Simulation summary

formula, space group, system, functional, calculated bandgap [eV]
BiVO₂(SeO₃)₂, #14, on the r2SCAN structure, r2SCAN0, 4.36